First-principles data

Ta3Al2C in P4132, Sc substituting for Ta, 1 in 12 by LDA => calculated electronic gap between occupied and empty levels 0.000 eV